Formula, Space group, Case, Functional, Remark, Result, measured
ordered Cs0.5Li0.5CuBr2, I222, -, DFT-r2SCAN, -, a-axis lattice constant 6.675 Å; unit cell dimension b 8.468 Å; lattice constant c 9.146 Å, -
PdPtGe, P63mc, -, DFT-r2SCAN, -, a-axis lattice constant 4.090 Å; lattice constant c 6.619 Å, -
SrHfO3, Cmcm, "Re_Sr defect (8-fold site), 1 in every 8 substituted", DFT-PBEsol, -, a-axis lattice constant 7.984 Å; unit cell dimension b 8.141 Å; lattice constant c 8.165 Å, -
La2Rh3GaSi4, P-4m2, -, DFT-r2SCAN, -, a-axis lattice constant 4.219 Å; lattice constant c 10.06 Å, -
Tl2ReCl6, Fm-3m, -, DFT-r2SCAN, not the ground state, a-axis lattice constant 9.898 Å, -
NbSe2Cl2, P-1, "Ti substituting for Nb, 1 in 6", r²SCAN+D3(BJ), -, "a-axis lattice constant 6.339 Å; unit cell dimension b 6.562 Å; lattice constant c 7.222 Å; ⟨d_NN⟩ (dopant site, 9-fold coordination) 2.655 Å; lattice volume change on a per-atom basis -0.358 %", -
D022 VAl3, I4/mmm, "Li_Al defect (site 2 of 2), 1 in every 27 substituted", DFT-PBEsol, -, "a-axis lattice constant 3.724 Å; lattice constant c 8.296 Å; ⟨d_NN⟩ (dopant site, 12-fold coordination) 2.714 Å; lattice volume change on a per-atom basis -0.150 %", -
Cu2InAlS3Se, P1, "Hg substituting for Cu (site 1 of 2), 1 in 8", DFT-r2SCAN, -, "a-axis lattice constant 5.551 Å; unit cell dimension b 5.563 Å; lattice constant c 6.681 Å; ⟨d_NN⟩ (dopant site, 4-fold coordination) 2.729 Å; lattice volume change on a per-atom basis 3.128 %", -
Y2MnS4, Fd-3m, -, DFT-PBEsol, -, a-axis lattice constant 10.93 Å; ρ_calc 3.676 g/cm³; average nearest-neighbour interatomic distance 2.492 Å; average distance d_avg from S to the 4 nearest atoms 2.633 Å, "Y2MnS4 (orthorhombic, Cmcm): density = 3.94 g/cm³"
Mg6PtGa2, P-62m, "Cu_Pt defect, x_Cu = 25%", DFT-r2SCAN, -, "a-axis lattice constant 7.719 Å; lattice constant c 3.325 Å; ⟨d_NN⟩ (dopant site, 9-fold coordination) 2.746 Å; lattice volume change on a per-atom basis -0.569 %", -
RbTlS, P3m1, -, DFT-r2SCAN, -, a-axis lattice constant 4.338 Å; lattice constant c 6.376 Å, -
SrMg11Pt, C2/m, "La_Sr defect, 1 in every 4 substituted", DFT-r2SCAN, -, "a-axis lattice constant 5.717 Å; unit cell dimension b 14.38 Å; lattice constant c 7.729 Å; ⟨d_NN⟩ (dopant site, 20-fold coordination) 3.696 Å; lattice volume change on a per-atom basis -0.565 %", -